First-principles data

compound, symmetry, theory, formation energy [eV per atom]
CaAg₄Ga₂, "P4₂/mnm, No. 136", r2SCAN, -0.21
Hf₅AgBi₃, "P6₃/mcm, No. 193", r2SCAN, -0.16
Rb₂Pb₂Te₃, "C2/c, No. 15", r2SCAN+rVV10, -0.80
NbW4, C2/m, r2SCAN+rVV10, -0.04
Th₃CoSi₂, "Pnma, No. 62", r2SCAN, -0.61
Mn₂Co₃Al, "Cmmm, No. 65", r2SCAN, -0.27
MnCo2Sn3, Cmmm, r2SCAN, -0.01
Y(NO₃)₃, "P2₁/c, No. 14", r2SCAN, -1.03